Calculated properties

Crystal & Symmetry & Theory & Remark & E$_{form}$ [eV atom⁻¹] \\
\hline
PbLiNaGeS$_{4}$ & I-4, No. 82 & PET-OMat-S (machine-learned potential) & - & -0.78 \\
HgCd$_{5}$Te$_{6}$ & P3m1, No. 156 & LDA & - & -0.33 \\
PtAuSn4 & P4/mmm & PET-OMat-S (machine-learned potential) & - & -0.29 \\
NbTiCAs & P6$_{3}$mc, No. 186 & r2SCAN & - & -0.96 \\
Sn$_{4}$SiGe$_{3}$Se$_{12}$ & P1, No. 1 & rVV10 & - & -0.34 \\
AlGaMg & Imma, No. 74 & PET-OMAD-S (machine-learned potential) & - & -0.06 \\
PtNO$_{2}$F$_{6}$ & Cmmm, No. 65 & r2SCAN+D3(BJ) & - & -1.08 \\
BSe & P-3m1, No. 164 & LDA & doubtful: it includes the strain energy of another functional's geometry & -0.14 \\